Q: What does hybrid DFT (HSE06) give for Te_Ge in diamond-cubic germanium (defect charge of +2) (remark: from a small supercell, whose images affect the defect strongly)?
A: The onsite force constant Φ_ii of the tellurium atom along any direction is 8.4 eV/Å².